Simulation summary

Within a tunnelling model on HSE06+SOC, C_Ge in the film at the a-Ti$_{0.50}$(Si,Ge)0.50/Si$_{0.5}$Ge$_{0.5}$ interface (sample 17, site 1, neighbors: 3 Ge, 1 Si) is found to have a log base 10 of the area-specific contact resistance in Ω cm² of -8.99. Within the mean of r2SCAN and BEEF-vdW, O adsorbed on monolayer Ir on V/Pd(111) under +2.5% strain is found to have an adsorption energy of oxygen at a coverage of 1/4 ML of -1.55 eV, an energy of adsorption of additional oxygen from 1/4 up to 1/2 monolayer coverage of -0.962 eV, an adsorption energy of oxygen on increasing the coverage from 1/2 to 1 ML of -0.235 eV, a perpendicular stretch frequency ν$_⊥$ of O adatoms at 1/4 ML of 420 1/cm and a surface–subsurface layer swap energy with adsorbed O of -1.1 eV atom⁻¹. C moving from one O to the next past their shared Si⁴⁺ in model A of non-crystalline SiO$_2$ (around site 3, with Si-O-Si angles of 119° and 126°) was studied in PET-MAD (a learned potential), where its formation energy with respect to the atom in crystalline silicon equals 3.88 eV and its reaction energy ΔE for the diffusion step equals -0.444 eV. a Σ9(114) grain boundary in Mo with O in hole 3 and O for its roomy atom and O for its tight atom was studied in r2SCAN (CP2K, on a learned potential's structure), where its specific resistance γ$_R$ equals 1.538 fΩ m². Within LDA (SIESTA, unrelaxed, basis: double-ζ polarised, transmission mesh ang: 130), a (10-14) grain boundary in Ru with O in hole 1 and O in hole 3 is found to have a specific resistance γ$_R$ of 0.818 fΩ m². Within a tunnelling model on r2SCAN (VASP, relaxed), the Sb impurity occupying Si site 1 in layer 5 of an amorphous Ti$_{0.50}$(Si,Ge)0.50 contact to Si$_{0.5}$Ge$_{0.5}$ (1 Ge and 3 Si neighbors, wide sample 2) is found to have a log base 10 of the area-specific contact resistance in Ω cm² of -9.27. Within the mean of r2SCAN and BEEF-vdW, O/Ru(0001) after exposure to 1.5 L of O$_2$ at 200 K is found to have an adsorption energy of the last O atoms added of -2.26 eV and an average oxygen chemisorption energy of -2.57 eV. substitutional P on Si site 1 (1 Ge and 3 Si neighbors) in layer 5 of the a-Ti$_{0.62}$(Si,Ge)0.38/Si$_{0.5}$Ge$_{0.5}$ interface (sample 3) was studied in r2SCAN meta-GGA, where its excess volume introduced by the dopant equals -1.92 Å^3, its residual energy after dopant removal equals 0.00020 eV and its absolute value of the volume change that persists after the dopant is removed equals 0.0081 Å^3. a Σ17(530) grain boundary in W with S in hole 1 and Cl for its tight atom was studied in PET-MAD (a learned potential, grain ang: 16, relaxed ang: 12), where its ΔE$_{seg}$ per defect equals -2.91 eV, its boundary energy γ equals -0.715 J/m^2 and its grain boundary excess volume equals 1.39 angstrom. an oxygen adlayer on a Co(0001) slab strained by +3% was studied in BEEF-vdW (Quantum ESPRESSO) (remark: may be unconverged), where its adsorption-induced work-function shift ΔΦ at θ = 1/4 ML equals 0.54 eV. Within PET-MAD (a learned potential), the Si(110)/SiO$_2$ interfacial Ge hop (path Si(0)-C-NH, Si(1+) replaced by C, O replaced by NH, model A, entry #46, Si-Si 2.36 Å, Si-O-Si 146 deg, strain +6.0%) is found to have a reaction energy ΔE for the diffusion step of -0.260 eV and a migration barrier of 0.211 eV. a-Ti$_{0.50}$Si$_{0.50}$/Si interface model 17 with P_Si in plane 3 (site 4, 4 Si in the first shell) was studied in r2SCAN (VASP, relaxed), where its segregation energy ΔE$_{seg}$ vs. bulk equals -0.161 eV, its electron SBH shift equals -0.306 eV and its excess volume introduced by the dopant equals 2.77 Å^3. Within a tunnelling model on HSE06+SOC, B_Si on the film side of the a-Ti$_{0.50}$(Si,Ge)0.50/Si$_{0.5}$Ge$_{0.5}$ contact (wide sample 9, site 4, neighbors: 3 Ti + 1 Ge + 2 Si) is found to have a log base 10 of the area-specific contact resistance in Ω cm² of -9.02. Within PET-MAD (a learned potential), the carbon-decorated Σ5(310) grain boundary of molybdenum (solute in interstice 1, 2-fold supercell) is found to have a ΔE$_{seg}$ per defect of -2.30 eV, a boundary energy γ of 0.471 J/m^2 and a grain boundary excess volume of 0.315 angstrom. O adsorbed on monolayer Re on Pt/Pd(111) under -2% strain was studied in PET-MAD (a learned potential), where its adsorption energy of oxygen at a coverage of 1/4 ML equals -4.23 eV, its energy of adsorption of additional oxygen from 1/4 up to 1/2 monolayer coverage equals -4.06 eV, its adsorption energy of oxygen on increasing the coverage from 1/2 to 1 ML equals -3.75 eV and its perpendicular stretch frequency ν$_⊥$ of O adatoms at 1/4 ML equals 499 1/cm. Within PET-OMATPES (a learned potential), a Σ17(410) grain boundary in Co with B in hole 1 and S in hole 2 is found to have a ΔE$_{seg}$ per defect of -1.86 eV, a boundary energy γ of -0.901 J/m^2 and a grain boundary excess volume of 0.814 angstrom. Within r2SCAN (VASP, relaxed, force limit: 0.01), substitutional As on Si site 8 (7 Ti and 1 Si neighbors) in the film of the amorphous Ti$_{0.50}$Si$_{0.50}$/Si contact (sample 1) is found to have a segregation energy ΔE$_{seg}$ vs. bulk of -1.16 eV, an electron SBH shift of 0.00546 eV and an excess volume introduced by the dopant of 2.23 Å^3. Within PET-MAD (a learned potential), Li hopping along Si¹⁺-Si¹⁺-O at a Si(110)/SiO2 interface, model H (entry 5: Si-Si 2.29 Å, Si-O-Si 114°) is found to have a reaction energy ΔE for the diffusion step of -1.88 eV and a migration barrier of 0.693 eV. Ga for Ge in plane 5 (site 5, with 3 Ge and 1 Si as neighbours) at a contact of amorphous Ti0.50(Si,Ge)0.50 on Si0.5Ge0.5, wide sample 3 was studied in a tunnelling model on r2SCAN (VASP, relaxed), where its log base 10 of the area-specific contact resistance in Ω cm² equals -9.26. Within PET-MAD (a learned potential), the O-covered Al–Pt–Al(111) surface under a strain of +2% is found to have an adsorption energy of oxygen at a coverage of 1/4 ML of -5.39 eV, an energy of adsorption of additional oxygen from 1/4 up to 1/2 monolayer coverage of -5.83 eV, an adsorption energy of oxygen on increasing the coverage from 1/2 to 1 ML of -6.39 eV and a perpendicular stretch frequency ν$_⊥$ of O adatoms at 1/4 ML of 367 1/cm. a (10-11) Ru GB with S solute occupying the substitutional site with more free volume was studied in r2SCAN (our DFT code, relaxing), where its ΔE$_{seg}$ per defect equals -0.546 eV, its boundary energy γ equals -0.0707 J/m^2, its grain boundary excess volume equals 1.17 angstrom and its specific resistance γ$_R$ equals 0.5997 fΩ m². Within the mean of r2SCAN and BEEF-vdW, O2 on a monolayer of W on Re(0001), with oxygen at 1/4 ML is found to have an O$_2$ dissociation barrier of 0.00 eV, a dissociative ΔE$_{ads}$ of O$_2$ of -8.07 eV and a φ of the starting surface before O$_2$ is added of 5.11 eV. Within PET-MAD (a learned potential), O$_2$/Ta(110) (θ$_O$ = 1/2 ML) is found to have an O$_2$ dissociation barrier of 0.00 eV and a dissociative ΔE$_{ads}$ of O$_2$ of -10.1 eV. Within PET-MAD (a learned potential), a single Ga hop via Si⁰-Si²⁺-O (Si(111)/SiO$_2$ interface, model A, entry no. 70, r(Si-Si) = 2.31 Å, θ(Si-O-Si) = 148°, strain ε = -7.0%) is found to have a formation energy with respect to the atom in crystalline silicon of 1.77 eV and a reaction energy ΔE for the diffusion step of 1.03 eV. Within PET-MAD (a learned potential), Ru (10-15) GB structure 2 with C_i at site 2 and a vacancy V_Ru at the loose site is found to have a ΔE$_{seg}$ per defect of -0.723 eV, a boundary energy γ of 2.07 J/m^2 and a grain boundary excess volume of 0.713 angstrom. oxygen on +2%-strained Rh_ML/Ir(111) was studied in the mean of r2SCAN and BEEF-vdW, where its adsorption energy of oxygen at a coverage of 1/4 ML equals -2.05 eV, its energy of adsorption of additional oxygen from 1/4 up to 1/2 monolayer coverage equals -1.68 eV, its adsorption energy of oxygen on increasing the coverage from 1/2 to 1 ML equals -1.11 eV and its surface–subsurface layer swap energy with adsorbed O equals 0.18 eV atom⁻¹. Within PET-MAD (a learned potential), a Σ11(113) grain boundary in Rh with F in hole 1 and F for its roomy atom is found to have a ΔE$_{seg}$ per defect of -2.03 eV, a boundary energy γ of -5.00 J/m^2 and a grain boundary excess volume of 1.89 angstrom. N hopping along Si²⁺-Si²⁺-CH2(for O) at a Si(110)/SiO2 interface, model A (entry 71: Si-Si 2.34 Å, Si-O-Si 157°) at +4.4% strain was studied in HSE06 hybrid DFT, where its reaction energy ΔE for the diffusion step equals 1.02 eV and its migration barrier equals 2.91 eV. Within BEEF-vdW (VASP), O adsorbed on monolayer Rh on Pt(111) is found to have an adsorption energy of oxygen at a coverage of 1/4 ML of -2.11 eV, an energy of adsorption of additional oxygen from 1/4 up to 1/2 monolayer coverage of -1.81 eV, an adsorption-induced work-function shift ΔΦ at θ = 1/4 ML of 0.41 eV and a perpendicular stretch frequency ν$_⊥$ of O adatoms at 1/4 ML of 385 1/cm. Within the mean of r2SCAN and BEEF-vdW, oxygen on a monolayer of Pt on Ag on Pt(111) at +3% strain is found to have an adsorption energy of oxygen at a coverage of 1/4 ML of -1.46 eV, an energy of adsorption of additional oxygen from 1/4 up to 1/2 monolayer coverage of -0.657 eV, an adsorption energy of oxygen on increasing the coverage from 1/2 to 1 ML of 0.695 eV, an adsorption-induced work-function shift ΔΦ at θ = 1/4 ML of -0.16 eV, a perpendicular stretch frequency ν$_⊥$ of O adatoms at 1/4 ML of 411 1/cm and a surface–subsurface layer swap energy with adsorbed O of 0.41 eV atom⁻¹. zinc diffusion via Si¹⁺–O–Si²⁺ in model E of the Si(111)/SiO$_2$ interface (across 14, ∠Si–O–Si = 130°) was studied in r2SCAN (VASP, relaxed, test path: True), where its formation energy with respect to the atom in crystalline silicon equals 0.375 eV and its migration barrier equals 1.38 eV. oxygen on -2%-strained Ni_ML/Cu(111) was studied in the mean of r2SCAN and BEEF-vdW, where its adsorption energy of oxygen at a coverage of 1/4 ML equals -2.53 eV, its energy of adsorption of additional oxygen from 1/4 up to 1/2 monolayer coverage equals -1.51 eV, its adsorption energy of oxygen on increasing the coverage from 1/2 to 1 ML equals 0.0674 eV, its adsorption-induced work-function shift ΔΦ at θ = 1/4 ML equals 0.74 eV, its perpendicular stretch frequency ν$_⊥$ of O adatoms at 1/4 ML equals 504 1/cm and its surface–subsurface layer swap energy with adsorbed O equals 0.33 eV atom⁻¹.